Computed values

At the r²SCAN level, V₂Cu₂AlIn (P4/nmm, #129) (superlattice, 2/2 stacking) shows a heat of formation of -0.09 eV/atom.